formula; symmetry; case; functional; out-of-plane strain ε_⊥ for the (0001) orientation [%]
Pb₃Ge₃WO₁₂; R3; under biaxial strain of +2% in the (0001) plane; DFT (PBEsol); -1.437